Simulation summary

We ran r²SCAN on a (001)-oriented surface of tetragonal Cu₂Pt in I4₁/amd (11.1 Å film) and found that its average DOS within approximately ±0.2 eV of the Fermi level is 0.441 states/eV per atom.